Simulation summary

Crystal	Symmetry	Case	Method	Remark	Result
β-Si3N4(0001) slab carrying 6.0 OH and 6.0 NH surface groups per nm²	-	reaction O-H* + MoO2Cl2 → O-MoO2Cl* + HCl at a full inhibitor layer of (dimethylamino)trimethylsilane (bound by SiMe3(NMe2) + H* → SiC3H9* + C2H7N; 2.0 per nm²), in-plane cell area 1.50 nm²	rev-vdW-DF2//r2SCAN+rVV10	not checked against measurements; the slab has a lower form	reaction energy to the fully separated products, referenced to the separated reactants 0.62 eV
Ru adatom on free-standing 1H-phase MoS2 monolayer under 4% biaxial tension with a top-face and a bottom-face S vacancy placed as close as possible	-	as adsorbed, periodic sheet model with 79 atoms	HSE06+rVV10 on r2SCAN+rVV10 geometries	-	highest occupied molecular orbital (HOMO) energy with respect to the vacuum on the atom's side of the sheet -6.08 eV; energy of the lowest unoccupied state referenced to the atom-side vacuum level -5.13 eV
clean (111) facet of Cu	-	full inhibitor layer of thiophene (bound by thiophene → C4H3S* + ½ H2), 4.7 molecules per nm² in a 1.48 nm² surface cell	r2SCAN+rVV10	the full layer is unfavourable at 200 °C and 100 Pa	average C-Cu bond length to the surface 2.07 Å; average S-Cu bond length to the surface 2.66 Å; mean Bader charge of the largest adsorbed fragment of a molecule -0.44 e; change in the cell's dipole moment from the uninhibited surface (positive if its positive end points outward) 1.42 e Å
ZnO (P63mc) with Mo on 2.78% of the Zn sites (1.2×10²¹ cm⁻³)	-	periodic array of neutral dopants, at the undoped r2SCAN lattice, site symmetry 3m, no spin-orbit coupling	TASK on r2SCAN geometries	not checked against measurements; dopant states pin the Fermi level, so the carrier count is an estimate	Mo share of the CB edge 1.7 %; exchange splitting of the conduction band minimum (minority minus majority spin) 0.071 eV
InP	F-43m	slip by 1/2[1-10] on (111), in the shuffle set, under 2% compressive biaxial strain in the plane	r2SCAN	not checked against measurements	unstable stacking fault energy γ_usf with in-plane relaxation also allowed 843 mJ/m²; fraction of the full slip at which the generalized stacking fault energy peaks, also relaxed laterally 0.5
amorphous mixed oxide of indium, gallium and zinc in the atomic proportions 1:1:2	-	Ga atom (bonded to 5 O; to 4 O without the defect; 2.71 Å from the defect) at interstitial H (charge -1; as a hydroxyl; nearest metals Zn at 2.5 Å, Zn at 2.5 Å, Zn at 2.6 Å, Ga at 2.7 Å and In at 2.8 Å)	HSE06 on r2SCAN geometries	such values missed their lab check; a learned potential made the glass; metals trap two of the electrons, and in HSE06 such forms are almost never as stable as charge +1; includes a lasting rearrangement of the glass	⁷¹Ga quadrupolar coupling constant C_Q -11.2 MHz
F on O's site in amorphous In-Ga-Zn oxide (In:Ga:Zn = 1:3:6)	-	-	r2SCAN	a learned potential made the glass; not checked against measurements; some of its traps are shallow in r2SCAN, and may ionise in a larger cell	σ[ε(+1/-1)], site-to-site 0.16 eV
amorphous mixed oxide of indium, gallium and zinc in the atomic proportions 2:1:1	-	O atom (bonded to 1 In and 2 Ga; 2.91 Å from the defect) at interstitial H (charge -1; as a hydroxyl; nearest metals In at 2.8 Å, In at 2.8 Å, In at 2.9 Å, In at 3.0 Å and In at 3.1 Å)	HSE06 on r2SCAN geometries	such values missed their lab check; a learned potential made the glass; it may ionize in a larger cell; metals trap two of the electrons, and in HSE06 such forms are almost never as stable as charge +1; includes a lasting rearrangement of the glass	C_Q (e²qQ/h) of ¹⁷O 5.19 MHz